First-principles data

formula, symmetry, method, modulus of volume elasticity [GPa], elastic shear modulus [GPa], modulus of elasticity [GPa], expt.
α-quartz SiO₂, #154, r²SCAN, 38, 44, 96, "bulk modulus = 36.6 GPa (quartz), shear modulus = 45.6 GPa (quartz), Young's modulus = 76 GPa (quartz, single crystal, whisker, along whisker axis)"
Mn₂BeB₂, #127, r²SCAN, 301, 242, 572, -